First-principles data

Task: estimate the PBEsol on r²SCAN+rVV10 geometries result for rock-salt MgO co-substituted on the Mg site by 1 B and 1 Li in 16 formula units (most stable configuration found, fully relaxed, monoclinic Cm, pseudocubic a ≤ b ≤ c) (remark: not checked against measurements).
Answer: average Born effective charge of Mg along the a axis 1.97 e, avg. Mg Born effective charge (BEC, bb component) 1.97 e, mean Z*cc(Mg) 1.96 e, average Born effective charge of B along the a axis 2.30 e, avg. B Born effective charge (BEC, bb component) 2.30 e and mean Z*cc(B) 2.32 e